the gas-phase reaction HfCl3(NHEt) → HfCl3(NH2) + C2H4 by transition-state theory on CCSD(T)//PBE0-D3(BJ) (remark: not checked against measurements) -> log10(k∞/s⁻¹) at 200 °C -21.0, log10(k∞/s⁻¹) at 300 °C -14.9, log10(k∞/s⁻¹) at 400 °C -10.6
gas-phase reaction TeH(NMe2) → Te + HNMe2 by transition-state theory on PBE0-D3(BJ) (remark: not checked against measurements; the products need a change of spin) -> log10(k∞/s⁻¹) at 200 °C -1.6, log10(k∞/s⁻¹) at 300 °C 0.9, log10(k∞/s⁻¹) at 400 °C 2.7
gas-phase reaction Zr(iPr)(OMe)3 → ZrH(OMe)3 + propene by transition-state theory on ωB97M(2)//PBE0-D3(BJ) (remark: not checked against measurements) -> log10(k∞/s⁻¹) at 200 °C -2.9, log10(k∞/s⁻¹) at 300 °C -0.2, log10(k∞/s⁻¹) at 400 °C 1.8
gas-phase reaction Ba(OEt)2 → Ba(OH)(OEt) + C2H4 by transition-state theory on r2SCAN-D4//PBE0-D3(BJ) (remark: not checked against measurements) -> log10(k∞/s⁻¹) at 200 °C -13.6, log10(k∞/s⁻¹) at 300 °C -8.8, log10(k∞/s⁻¹) at 400 °C -5.5
gas-phase reaction La(OiPr)3 → La(OH)(OiPr)2 + propene by transition-state theory on CCSD(T)//PBE0-D3(BJ) (remark: not checked against measurements) -> log10(k∞/s⁻¹) at 200 °C -17.4, log10(k∞/s⁻¹) at 300 °C -12.0, log10(k∞/s⁻¹) at 400 °C -8.2
gas-phase reaction Sn(iBu)4 → SnH(iBu)3 + Me2C=CH2 by transition-state theory on ωB97M(2)//PBE0-D3(BJ) (remark: not checked against measurements) -> log10(k∞/s⁻¹) at 200 °C -19.8, log10(k∞/s⁻¹) at 300 °C -14.0, log10(k∞/s⁻¹) at 400 °C -9.9
gas-phase reaction Sn(vinyl)Cl3 → SnHCl3 + C2H2 by transition-state theory on r2SCAN-D4//PBE0-D3(BJ) (remark: not checked against measurements) -> log10(k∞/s⁻¹) at 200 °C -24.5, log10(k∞/s⁻¹) at 300 °C -17.8, log10(k∞/s⁻¹) at 400 °C -13.1
the gas-phase reaction SiH3(NC4H8) → SiH2 + pyrrolidine, NC4H8: pyrrolidino by transition-state theory on r2SCAN-D4//PBE0-D3(BJ) (remark: not checked against measurements; the saddle lies below the separated products) -> log10(k∞/s⁻¹) at 200 °C -15.1, log10(k∞/s⁻¹) at 300 °C -10.0, log10(k∞/s⁻¹) at 400 °C -6.5
gas-phase reaction GaMe2(OiPr) → GaMe2(OH) + propene by transition-state theory on ωB97M(2)//PBE0-D3(BJ) (remark: not checked against measurements) -> log10(k∞/s⁻¹) at 200 °C -15.4, log10(k∞/s⁻¹) at 300 °C -10.3, log10(k∞/s⁻¹) at 400 °C -6.7
gas-phase reaction In(nBu)Cl2 → InHCl2 + C4H8, C4H8: 1-butene by transition-state theory on ωB97M-V//PBE0-D3(BJ) (remark: not checked against measurements) -> log10(k∞/s⁻¹) at 200 °C -8.1, log10(k∞/s⁻¹) at 300 °C -4.4, log10(k∞/s⁻¹) at 400 °C -1.8
gas-phase reaction GaH2I → GaH + HI by transition-state theory on PBE0-D3(BJ) (remark: not checked against measurements; the saddle lies below the separated products) -> log10(k∞/s⁻¹) at 200 °C -6.6, log10(k∞/s⁻¹) at 300 °C -3.0, log10(k∞/s⁻¹) at 400 °C -0.5
gas-phase reaction Sn(OEt)2 → Sn(OH)(OEt) + C2H4 by transition-state theory on CCSD(T)//PBE0-D3(BJ) (remark: not checked against measurements) -> log10(k∞/s⁻¹) at 200 °C -15.6, log10(k∞/s⁻¹) at 300 °C -10.5, log10(k∞/s⁻¹) at 400 °C -6.9
the gas-phase reaction Si(OMe)3(StBu) → Si(OMe)3(SH) + Me2C=CH2 by transition-state theory on r2SCAN-D4//PBE0-D3(BJ) (remark: not checked against measurements) -> log10(k∞/s⁻¹) at 200 °C -5.9, log10(k∞/s⁻¹) at 300 °C -2.4, log10(k∞/s⁻¹) at 400 °C 0.1
gas-phase reaction Be(NEtMe)2 → BeH(NEtMe) + MeN=CHMe by transition-state theory on r2SCAN-D4//PBE0-D3(BJ) (remark: not checked against measurements; the saddle lies below the separated products) -> log10(k∞/s⁻¹) at 200 °C -3.1, log10(k∞/s⁻¹) at 300 °C -0.2, log10(k∞/s⁻¹) at 400 °C 1.8
gas-phase reaction AlH2(NHMe) → AlH3 + HN=CH2 by transition-state theory on CCSD(T)//PBE0-D3(BJ) (remark: not checked against measurements; the saddle lies below the separated products) -> log10(k∞/s⁻¹) at 200 °C -5.5, log10(k∞/s⁻¹) at 300 °C -2.3, log10(k∞/s⁻¹) at 400 °C 0.0
gas-phase reaction Sn(iPr)(NMe2)3 → SnH(NMe2)3 + propene by transition-state theory on CCSD(T)//PBE0-D3(BJ) (remark: not checked against measurements) -> log10(k∞/s⁻¹) at 200 °C -20.6, log10(k∞/s⁻¹) at 300 °C -14.6, log10(k∞/s⁻¹) at 400 °C -10.4